DFT results

C4H11NO2S (Pmn21)
functional: SevenNet-0+D3(BJ) (machine-learned potential)
E_f: -0.43 eV per atom

CuNi3Au3In3 (P3m1)
functional: SevenNet-l3i5 (machine-learned potential)
polycrystalline shear modulus in the Voigt-Reuss-Hill approximation: 22.91 GPa
Young's modulus (Voigt–Reuss–Hill average): 63.94 GPa
stiffness matrix element C11: 129.8 GPa
stiffness matrix element C12: 95.75 GPa
stiffness matrix element C13: 72.05 GPa
stiffness matrix element C33: 183.0 GPa

PtNb (Pnma, #62)
functional: DFT (r2SCAN)
lowest ω_opt(Γ) (< 0 if imaginary): 35.82 1/cm

VMnCoPt (Pmmm)
functional: DFT (PBEsol)
remark: doubtful
lowest ω_opt(Γ) (< 0 if imaginary): 141.5 1/cm

FeMnNbSc (P-43m, #215)
functional: vdW-DF-cx
density of states N(E) averaged over approximately EF ± 0.4 eV: 0.987 states/eV per atom
spin polarization around the Fermi energy: -14.07 %
maximum local spin moment: 0.217 μ_B

Ga₂InZnBa (Imm2, #44)
functional: DFT (r2SCAN)
atomic volume: 23.8 Å³/atom

K₂SiBr₆ (I4/m, #87)
functional: HSEsol
remark: doubtful
direction-averaged hole mass mh (harmonic mean): 1.356 m_0

Pu₂SOBr₂ (P-4m2, #115)
functional: LDA+U
net spin moment: 1.67 Bohr magnetons per atom

CdCu₂GeS₂Te₂ (Fmm2, #42), under uniaxial strain of +1.5% in the [001] direction
functional: hybrid DFT (HSE06)
calculated bandgap: 0.83 eV

Pd₃Au (Cmmm, #65)
functional: DFT (r2SCAN)
longest center-to-vertex distance in the Au coordination polyhedron: 2.806 Å

ZrHf₃S₈ (R-3m, #166), under uniaxial strain of +1.2% in the [1-100] direction
functional: HSE06+D3
calculated bandgap: 1.82 eV

CuRhO₃ (C2/m, #12)
functional: CHGNet 0.3.0 (machine-learned potential)
lowest ω_opt(Γ) (< 0 if imaginary): 62.75 1/cm